Calculated properties

Q: What does PET-OMAD-S (machine-learned potential) give for Ba3Be3AsP2H3 (R3)?
A: The polycrystalline transverse sound velocity is 3.093 km/s and the Debye temperature derived from elastic moduli is 394.2 K.

Task: estimate the PBEsol result for Ga₄InSb₃Te₃ (Pmm2).
Answer: polycrystalline transverse sound velocity 1.772 km/s and Debye temperature derived from elastic moduli 186.5 K

Q: What does PET-OMat-S (machine-learned potential) give for Pd₃PtSi₄Ti₂Zr₂ (Fmm2)?
A: The polycrystalline transverse sound velocity is 2.962 km/s and the Debye temperature derived from elastic moduli is 376.6 K.

Task: estimate the PBEsol result for Al₂Cu₂SSe₃ (C2).
Answer: polycrystalline transverse sound velocity 2.596 km/s and Debye temperature derived from elastic moduli 316.6 K

Q: What does PBEsol give for CrRh₄ (I4/m)?
A: The polycrystalline transverse sound velocity is 3.700 km/s and the Debye temperature derived from elastic moduli is 517.5 K.

Q: What does PBEsol give for AsKS₂ (P-3m1)?
A: The polycrystalline transverse sound velocity is 2.982 km/s and the Debye temperature derived from elastic moduli is 349.0 K.

Q: What does PBEsol give for S₂Sc₂Se (Immm)?
A: The polycrystalline transverse sound velocity is 3.216 km/s and the Debye temperature derived from elastic moduli is 379.5 K.

Task: estimate the PET-MAD-S 1.6 (machine-learned potential) result for AgCuHgSe₄Sn (I-4).
Answer: polycrystalline transverse sound velocity 1.597 km/s and Debye temperature derived from elastic moduli 179.7 K

Q: What does PBEsol give for MoN₃Y (Pmc2₁)?
A: The polycrystalline transverse sound velocity is 3.498 km/s and the Debye temperature derived from elastic moduli is 498.7 K.

Q: What does SevenNet-l3i5 (machine-learned potential) give for C₂NNbTa₂ (Cm)?
A: The polycrystalline transverse sound velocity is 3.549 km/s and the Debye temperature derived from elastic moduli is 521.3 K.

Q: What does PET-OMat-S (machine-learned potential) give for Cu₆S₃SeTl₂ (Cm)?
A: The polycrystalline transverse sound velocity is 1.368 km/s and the Debye temperature derived from elastic moduli is 172.2 K.

Q: What does PBEsol give for AlIn₄P₅ (I-4m2)?
A: The polycrystalline transverse sound velocity is 2.812 km/s and the Debye temperature derived from elastic moduli is 322.4 K.

Q: What does rigid-ion Morse (force field) give for Mg₄O₈SiTi (F-43m)?
A: The polycrystalline transverse sound velocity is 4.833 km/s and the Debye temperature derived from elastic moduli is 738.0 K.

Q: What does PBEsol give for InN₅Sc₄ (Immm)?
A: The polycrystalline transverse sound velocity is 5.183 km/s and the Debye temperature derived from elastic moduli is 757.7 K.

Q: What does PBE0 give for InMgO₆SiY (R3)?
A: The polycrystalline transverse sound velocity is 3.981 km/s and the Debye temperature derived from elastic moduli is 605.4 K.

Task: estimate the PBEsol result for TaNb2C3 (P-62c).
Answer: polycrystalline transverse sound velocity 3.073 km/s and Debye temperature derived from elastic moduli 450.5 K

Task: estimate the PBEsol result for CuGaNi₃Zr (R3m).
Answer: polycrystalline transverse sound velocity 2.630 km/s and Debye temperature derived from elastic moduli 376.4 K

Q: What does PET-MAD-S 1.6 (machine-learned potential) give for Al₃GaRh₄Y₂ (Amm2)?
A: The polycrystalline transverse sound velocity is 2.635 km/s and the Debye temperature derived from elastic moduli is 337.6 K.

Q: What does HSE06 give for C₃TiVW (P-6)?
A: The polycrystalline transverse sound velocity is 4.539 km/s and the Debye temperature derived from elastic moduli is 693.8 K.

Q: What does PET-OMat-S (machine-learned potential) give for GePd₈Si₃ (I4mm)?
A: The polycrystalline transverse sound velocity is 2.016 km/s and the Debye temperature derived from elastic moduli is 274.3 K.

Task: estimate the PBEsol result for Ag₄EuMg₂Sr₅ (I4/mmm).
Answer: polycrystalline transverse sound velocity 1.690 km/s and Debye temperature derived from elastic moduli 180.6 K

Q: What does PBEsol give for Ag₂MgSe₄Si (Pmn2₁)?
A: The polycrystalline transverse sound velocity is 1.692 km/s and the Debye temperature derived from elastic moduli is 195.8 K.

Q: What does PBEsol give for Ba₂GaTe₄ (P2₁/m)?
A: The polycrystalline transverse sound velocity is 1.576 km/s and the Debye temperature derived from elastic moduli is 159.6 K.

Q: What does HSE06 give for YRhPtAu (Pmmm)?
A: The polycrystalline transverse sound velocity is 2.250 km/s and the Debye temperature derived from elastic moduli is 289.4 K.

Task: estimate the PBEsol result for HfNY₂ (Immm).
Answer: polycrystalline transverse sound velocity 2.545 km/s and Debye temperature derived from elastic moduli 304.2 K

Task: estimate the MACE-MPA-0 (machine-learned potential) result for N₃O₂SSc₆ (C2/m).
Answer: polycrystalline transverse sound velocity 5.425 km/s and Debye temperature derived from elastic moduli 775.2 K

Task: estimate the PBEsol result for Ag₆Ba₂PbSn (Amm2).
Answer: polycrystalline transverse sound velocity 1.237 km/s and Debye temperature derived from elastic moduli 141.8 K

Task: estimate the PBEsol+D3 result for BaSr3Bi2O (Immm).
Answer: polycrystalline transverse sound velocity 1.962 km/s and Debye temperature derived from elastic moduli 205.0 K

Task: estimate the HSE06 result for GeLa₂Pt (Amm2).
Answer: polycrystalline transverse sound velocity 1.838 km/s and Debye temperature derived from elastic moduli 205.8 K

Q: What does PBEsol give for CdF₄Mg (I4₁md)?
A: The polycrystalline transverse sound velocity is 2.324 km/s and the Debye temperature derived from elastic moduli is 331.4 K.

Task: estimate the SevenNet-0 (machine-learned potential) result for B₂Ga₃P₅ (Imm2).
Answer: polycrystalline transverse sound velocity 3.025 km/s and Debye temperature derived from elastic moduli 395.0 K

Task: estimate the PBEsol result for Na2AlInH8 (Amm2).
Answer: polycrystalline transverse sound velocity 1.839 km/s and Debye temperature derived from elastic moduli 255.5 K